Compound	Symmetry	Case	Theory	Vacuum work function [eV]
Ti3Cu2Ga	P4/mmm	(101) surface, 10.8 Å film	HSE12s	3.84
Pd2Au3In2	-	(100) film, about 9 Å thick (on the ordered crystal's own axes)	mBEEF	4.68
Cu2SiS3	-	(010)-oriented slab, about 11 Å thick, orientation given in the ordered crystal's axes, with tellurium in place of the outermost sulfur	DFT (PBEsol)	3.72
SrMg4Ag2(001) slab	No. 136	6.8 Å thin film	DFT (PBEsol)	3.39